## HfRh$_{6}$Zn$_{5}$ [Cmmm, No. 65]
the RPA on a reaction (on r²SCAN's orbitals) results
ΔE$_{rxn}$ (RPA) for loss of Zn(s): 0.88 eV per Zn atom

## ZnGeP2 [P-4m2], reaction: release_Zn
the RPA on a reaction (on r²SCAN's orbitals) results
ΔE$_{rxn}$ (RPA) for loss of Zn(s): 0.94 eV per Zn atom

## LaZnPO [P4/nmm]
the RPA on a reaction (on r²SCAN's orbitals) results
ΔE$_{rxn}$ (RPA) for loss of Zn(s): 0.63 eV per Zn atom

## Ca2ZnP2 [Cmc21]
the RPA on a reaction (on r²SCAN's orbitals) results
ΔE$_{rxn}$ (RPA) for loss of Zn(s): 0.68 eV per Zn atom